Simulation summary

lead chloride iodide, atomically thin sheet; GGA-PBEsol; mean distance to the closest neighbouring atom: 2.990 Å; thickness t measured between outermost atomic centres: 3.866 Å; unit cell dimension a: 7.639 Å; b: 13.22 Å; mean I–neighbor distance (3 nearest neighbors): 3.215 Å; mean Cl–neighbor distance (3 nearest neighbors): 2.895 Å
ordered WS1.5Se0.5 [Pm], atomically thin sheet, layer number N = 1; PBE+D3(BJ); mean distance to the closest neighbouring atom: 2.429 Å; thickness t measured between outermost atomic centres: 3.561 Å; unit cell dimension a: 3.190 Å; b: 11.03 Å